L10 PdAu(110) surface, 8.0 Å film | DFT-LDA (remark: doubtful) | average DOS within approximately ±0.2 eV of the Fermi level 0.935 states/eV per atom
indium monoantimonide(110) surface, 14.1 Å film | DFT (PBEsol) | electron affinity χ 4.08 eV [expt.: electron affinity 4.59 eV (single crystal, (110) face, photoelectric threshold minus gap)]
SD-Li2PNO2, neutral N self-interstitial, 48-atom cell | r2SCAN+D3(BJ)-ATM | net μ_spin per cell 1 μ_B | largest atomic spin magnetic moment 0.210 μ_B
CoCuSi2(010) surface (Pmn21), 15.5 Å film | MACE-MPA-0 (machine-learned potential) | specific surface energy 1.67 J/m^2
InGaSe2 (R3m) | PBE+D3(BJ) | calculated lowest direct band-gap energy E_dir 0.326 eV
LaIrSi3 (I4mm), (100) surface, 4.3 Å film | DFT (PBE) | specific surface energy 1.30 J/m^2
Au8Pb3Ge (P-4m2) | r2SCAN meta-GGA | atomic volume 21.2 Å^3/atom
WMoSe2Te2 (P3m1), neutral Mo antisite on the Se site (next to 3 Mo), 24-atom cell | rev-vdW-DF2 | mean radial displacement of the defect's first coordination shell (positive outward) -0.114 Å | maximum displacement of a host atom from its unrelaxed position 0.117 Å
FeCoTe2(100) surface (Imm2), 7.9 Å film | DFT (PBEsol) | electron work function 4.58 eV
TiMoS3Se (P3m1), neutral S-on-Mo antisite, 24-atom cell, from the pure elements | r2SCAN meta-GGA (remark: doubtful: it includes the strain energy of another functional's geometry) | formation energy E_f 6.14 eV
zinc-blende Si0.5Ge0.5(110) surface (F-43m), 9.8 Å film, hydrogen-capped | DFT (PBE) | ionization potential (IP) 4.53 eV
Mg2PCl (P-6m2), (11-20) surface, 11.2 Å film | r2SCAN+rVV10 | ionization potential (IP) 5.12 eV